Calculated properties

With DFT (PBEsol), we obtain for Cd3Sn2SeTe4 (space group R3m) (remark: doubtful: it relaxed to a cell whose proportions differ from the given one's by over 8%) a density of states within about 0.2 eV of the Fermi energy of 0.234 states/eV per atom.

With MVS, we obtain for Co2C (space group Pnnm) (+0.8% uniaxial strain along [001]) a density of states within about 0.2 eV of the Fermi energy of 0.941 states/eV per atom.

Calculations on Ni2CuSn (space group P4/mmm) with OFR2 yield a density of states within about 0.2 eV of the Fermi energy of 0.526 states/eV per atom and a Fermi velocity averaged over the Fermi surface of 4.824 10⁵ m/s.

With r2SCAN meta-GGA, we obtain for TiRhAuSn (space group F-43m) a density of states within about 0.2 eV of the Fermi energy of 0.675 states/eV per atom and a Fermi velocity averaged over the Fermi surface of 3.347 10⁵ m/s.

Calculations on AlZnSbO (space group P4/nmm) with DFT (PBEsol) yield a density of states within about 0.2 eV of the Fermi energy of 0.354 states/eV per atom.

Calculations on CrRh5 (space group P4/mmm) (+1.2% uniaxial strain along [100]) with r2SCAN+rVV10 yield a density of states within about 0.2 eV of the Fermi energy of 1.099 states/eV per atom.

Calculations on 1T-NbS2 (space group P-3m1) with GFN1-xTB (tight binding) yield a density of states within about 0.2 eV of the Fermi energy of 1.106 states/eV per atom, a Fermi velocity averaged over the Fermi surface of 2.082 10⁵ m/s, a Hill shear modulus of 32.76 GPa, an E_VRH of 86.44 GPa, a ΔE relative to R3m of 18.53 meV/atom and a ν_VRH of 0.319.

Calculations on Zn4GeSb3 (space group Pm-3m) (on the lattice of Au4GeSb3) with DFT (PBEsol) yield a density of states within about 0.2 eV of the Fermi energy of 0.477 states/eV per atom.

Calculations on NiRu3Co2 (space group Amm2) with r2SCAN meta-GGA yield a density of states within about 0.2 eV of the Fermi energy of 1.062 states/eV per atom, a spin polarization near the Fermi level of -5.40 % and a largest local spin magnetic moment μ_spin of 1.831 Bohr magnetons.

With r2SCAN meta-GGA, we obtain for Lu3ScHfN4 (space group Cm) a density of states within about 0.2 eV of the Fermi energy of 0.309 states/eV per atom.

With r2SCAN meta-GGA, we obtain for CoNiGe2 (space group P2_1/m) a density of states within about 0.2 eV of the Fermi energy of 0.496 states/eV per atom.

Calculations on ordered Ta0.75Nb0.25N (space group Imm2) ((010) biaxial strain, ε = +0.5%) with DFT (PBEsol) yield a density of states within about 0.2 eV of the Fermi energy of 0.051 states/eV per atom, a strain energy Es of 1.256 meV/atom and a mean in-plane stress σ∥ (positive = tensile) of 3.993 GPa.